Calculated properties

At the r2SCAN+rVV10 level, the (001) surface of ordered In0.5Ga0.5Sb (I-42d) (terminated by a half layer of Sb, with InGa beneath) shows an outer atoms move out from slab middle (Sb) of 0.07 Å. According to DFT (r2SCAN), the (001) surface of URh2Ge2 (I4/mmm) (terminated by a half layer of U, with Ge beneath) has an outer atoms move out from slab middle (U) of -0.48 Å. According to hybrid DFT (HSE06), V migration by the interstitial mechanism in GaAs (zinc-blende, charge +2, unpaired electrons: 3) has a migration barrier (in all three dimensions) of 1.50 eV. At the r2SCAN with HSE06 band edges level, a Ga antisite on the Na site in β-NaGaO2 (remark: further charges may be stable) shows an emission width at 300 K (hole capture at charge +1) of 0.56 eV. According to r2SCAN with HSE06 band edges, an O-site vacancy in orthorhombic Cs2SO4 (Wyckoff position 4c at (0.44, 0.25, 0.59), growth conditions giving the defect its lowest formation energy) (remark: further charges may be stable; From another starting structure this defect rearranged the whole cell, so a lower form exists, its energies are upper limits, and its levels may be wrong) has a formation energy with Fermi level at valence band top (charge +2) of -1.14 eV, a formation energy with Fermi level at valence band top (charge +1) of -1.33 eV and a formation energy with Fermi level at valence band top (charge 0) of 0.52 eV. According to r2SCAN with HSE06 band edges, a C-for-O substitution in rhombohedral YOF (at the defect's most favorable μ limit) (remark: further charges may be stable) has a formation energy with Fermi level in mid gap of 3.91 eV. At the DFT (r2SCAN) level, the (111) surface of antiperovskite Mn3RhN (Pm-3m) (ending in Mn3Rh over N) shows a work function of 4.50 eV. According to r2SCAN+rVV10 with HSE06 band edges, an Y antisite on the Cu site in BaYCuTe3 (Cmcm) (at the defect's most favorable μ limit) (remark: further charges may be stable) has a formation energy with Fermi level in mid gap of 2.37 eV.